Simulation summary

Task: estimate the ωB97M-V//r²SCAN+rVV10 result for atomic Cl adsorbed on α-cristobalite SiO2(101) with 2.4 OSiMe3 and 2.4 OH per nm² (coverage 0.61 per nm²) (remark: not checked against measurements; one of several forms of this termination; at best metastable, as a reacted form is lower in r2SCAN+rVV10).
Answer: adsorption energy (negative if bound) -0.15 eV and adsorption energy (against half a free Cl2 molecule) 1.10 eV